When a neutral Sn atom on C's site in clean diamond(001)-2×1 slab (slab model with a 1.01 nm² lateral cell) is calculated with r2SCAN+rVV10 (remark: this method missed its lab check; includes a rearrangement of the surface), the segregation energy from the ninth atomic layer to the third atomic layer (between the dimer rows) (negative if favourable) is -4.42 eV, the segregation energy from the ninth atomic layer to the fourth atomic layer (between the dimer rows) (negative if favourable) is -3.09 eV and the segregation energy from the ninth atomic layer to the fourth atomic layer (under a dimer row) (negative if favourable) is 1.64 eV.